DFT results

Crystal & Space group & Functional & DOS near E$_F$ (about ±0.2 eV) [states/eV per atom] \\
\hline
AsIn$_2$N & #156 & AM05 & 0.200 \\